H_i defect in amorphous In-Ga-Sn-Zn oxide (In:Ga:Sn:Zn = 2:1:1:2), E_F − E_CBM = 0, Δμ = 0 with respect to ½H2
functional: DD-PBE0
remark: a learned potential made the glass; the activation energy is too high, to judge by measurements on In-Ga-Zn oxides
sample-to-sample σ of the lowest-site formation energy plus long-range migration barrier, q = +1: 0.13 eV

H interstitial in amorphous In-Zn-O (In:Zn = 1:2), E_F − E_CBM = 0, Δμ = 0 with respect to ½H2
functional: r2SCAN
remark: a learned potential made the glass; the activation energy is too high, to judge by measurements
sample-to-sample σ of the lowest-site formation energy plus long-range migration barrier, q = +1: 0.12 eV

H interstitial in amorphous In-Ga-Zn-O (In:Ga:Zn = 1:1:2), E_F − E_CBM = 0, Δμ = 0 with respect to ½H2
functional: r2SCAN
remark: a learned potential made the glass; the activation energy is too high, to judge by measurements
sample-to-sample σ of the lowest-site formation energy plus long-range migration barrier, q = +1: 0.08 eV

interstitial H in amorphous In-W oxide (In:W = 5:1), Fermi level at the conduction band minimum, against ½H2
functional: r2SCAN
remark: a learned potential made the glass; the activation energy is too high, to judge by measurements on In-Ga-Zn oxides
sample-to-sample σ of the lowest-site formation energy plus long-range migration barrier, q = +1: 0.11 eV

H interstitial in amorphous In-Zn-O (In:Zn = 2:1), E_F − E_CBM = 0, Δμ = 0 with respect to ½H2
functional: DD-PBE0
remark: a learned potential made the glass; the activation energy is too high, to judge by measurements
sample-to-sample σ of the lowest-site formation energy plus long-range migration barrier, q = +1: 0.10 eV